DFT results

compound; space group; case; functional; remark; result
Ca₂AgSbO₆; P2₁/m; -; HSE06; -; computed least direct gap 1.78 eV
Zn₃BeSe₄; P4̄3m; -; a calculation of effective masses (r²SCAN on HSE06's structure, without spin-orbit coupling); -; holes' distance to the next band at their edge 0.00 eV
Ba₂TaN₃; C2/c; -; r²SCAN+rVV10; -; energy of formation -1.37 eV per atom
TaNbTe4; P1; -; r²SCAN+rVV10; -; "density 8.15 g/cm³; energy above competing phases 8 meV/atom; cohesive energy 4.67 eV/atom; states at Fermi level 0.36 per eV per atom"
PtSbTe; P2₁3; -; r²SCAN+rVV10; -; bulk modulus 105 GPa
CuPdO₂; Pmna; -; r2SCAN; -; energy of formation -0.71 eV per atom
C₆ON₄; P2₁/c; -; r²SCAN+rVV10; -; "shear modulus 6 GPa; Young's modulus 15 GPa"
orthorhombic manganese germanium nitride; -; interstitial fluorine; r2SCAN; with the framework broken; binding energy of one added F atom 0.68 eV
stannite copper cadmium tin selenide; -; (001) surface plane; r²SCAN+rVV10; -; adsorption energy of CO by the try's functional -0.73 eV
Mg3BN3; P63/mmc; -; PBEsol; -; computed least direct gap 1.31 eV
TaMo₂; I4/mmm; (103) surface plane; r2SCAN; -; work function 4.56 eV
Mo₇CS₁₆; Cm; -; r²SCAN+D4; -; bulk modulus 50 GPa
MgGa₂SnN₄; Pc; -; r²SCAN+rVV10; -; volume 12.5 Å³ per atom
Y₃ReC₃; Cmcm; -; r²SCAN+rVV10; the magnetic order is undecided; "largest atomic moment 0.04 μB; magnetisation 0.05 T; size of the spin polarisation at Fermi level 2 %"
Sr₈Cu₈BrF₃₁; Cm; -; r²SCAN+U; -; bulk modulus 69 GPa
BiTaO4; Pnna; interstitial H; the study of a defect (r²SCAN, against HSE06's band edges); -; defect's formation energy in mid-gap, under the growth that favours it 0.19 eV
BaYAgSe3; Cmcm; -; r²SCAN+rVV10; -; net moment 0.00 μB per atom
Mo₇SiS₁₆; Cm; -; r²SCAN+D4; -; "density 4.63 g/cm³; energy above competing phases 143 meV/atom"
V₅Si₃ (pentavanadium trisilicide); I4/mcm; (211) surface plane; r2SCAN; -; surface energy 2.70 J/m²
stannite Ag₂ZnSnTe₄; -; -; r²SCAN+rVV10; -; volume 31.7 Å³ per atom
Mn₇ZnN₂; P4/mmm; -; r²SCAN+rVV10; -; "density 6.61 g/cm³; energy above competing phases -37 meV/atom; cohesive energy 3.94 eV/atom; states at Fermi level 0.25 per eV per atom"
Mg15PtHf8O32; P1; -; r2SCAN; -; net moment 0.00 μB per atom
NiRuS₄; P2₁/c; interstitial copper; r2SCAN; with the framework broken; binding energy of one added Cu atom -2.34 eV
Ca₃AlAs₃; Pnma; (100) surface plane; r²SCAN+rVV10; -; ionization potential 3.56 eV
Li₂TiN₂; P3̄m1; -; r2SCAN; -; volume 8.7 Å³ per atom
Ti₅OsNb₁₈O₃₆; P3; -; r²SCAN+U; -; bulk modulus 157 GPa
B2 LuAu; Pm3̄m; (110) surface plane; r2SCAN; -; surface energy 1.18 J/m²
HgInSbTe; R3m; (011̄5) surface plane; r²SCAN+rVV10; -; surface energy 0.47 J/m²
Sm₃GaC; Pm3̄m; -; r2SCAN; 4f moments left out; net moment 0.00 μB per atom
SnGeO4; P21/c; -; G0W0 with the Bethe-Salpeter equation (from r²SCAN); -; "computed optical gap by G0W0 and the Bethe-Salpeter equation 3.39 eV; energy of the lowest direct exciton by G0W0 and the Bethe-Salpeter equation 3.39 eV; computed binding energy of the exciton that the optical gap counts 0.20 eV"
LiCu₂F₅; C2/c; -; r2SCAN; -; bulk modulus 70 GPa
Hg3SeS2; C2; (100) surface; r2SCAN; -; ionization potential 6.05 eV